With HISS+SOC, we obtain for the Hf-Nb-Rh compound HfNbRh6 (P4/mmm) an electronic DOS in a window of about ±0.2 eV centered on the Fermi energy of 0.368 states/eV per atom.

With DFT-PBEsol, we obtain for the V-Ir-Rh compound VIr2Rh (P4/mmm) (+2% isotropic strain within the (110) plane) an electronic DOS in a window of about ±0.2 eV centered on the Fermi energy of 0.573 states/eV per atom, an average Fermi velocity of 4.666 10⁵ m/s, an energy difference ΔE with respect to the unstrained lattice of 23.51 meV per atom and an avg. in-plane stress (+ = tension) of 13.36 GPa.

Calculations on strontium nickel fluoride (SrNi2F6) (P-31m) with DFT-PBEsol (remark: without LO-TO splitting) yield a highest Γ-point phonon frequency of 456 cm^-1.

With DFT-PBEsol, we obtain for BaMgTe2 (R3m) a V/N of 32.8 A^3/atom.

Calculations on NaLiZnSe2 (Cm) with optB88-vdW yield a V/N of 21.5 A^3/atom.

With DFT-r2SCAN, we obtain for Pb2CdSnTe4 (R3m) an effective mass of electrons of 0.17 m_0.

Calculations on Ag2SiS3 (Cc) (uniaxially strained by -3% along [010]) with DFT-PBEsol yield an energy difference ΔE with respect to the unstrained lattice of 3.726 meV per atom and an axial stress under uniaxial loading (tensile positive) of -1.859 GPa.

Calculations on InGa2BP3Sb (Amm2) with DFT-r2SCAN yield a formation energy per atom of -0.23 eV per atom.

Calculations on the Zn-Y-Al compound ZnYAl4 (P-3m1) with WC yield a calculated E_gap of 0.00 eV.

With HLE17, we obtain for ordered SnS0.25Se0.25Te0.5 (R3m) (fixed Pb4SSeTe2 cell) a calculated E_gap of 0.90 eV.

With DFT-PBEsol, we obtain for SrSbPO6 (P312) (remark: doubtful) a directional harmonic mean hole mass ⟨1/m_h*⟩⁻¹ of 4.789 m_0.

Calculations on nickel tin antimonide (Ni2SnSb) (R-3m) with DFT-r2SCAN (remark: doubtful: it relaxed to a cell whose proportions differ from the given one's by over 8%) yield an electronic DOS in a window of about ±0.2 eV centered on the Fermi energy of 0.635 states/eV per atom and an average Fermi velocity of 7.678 10⁵ m/s.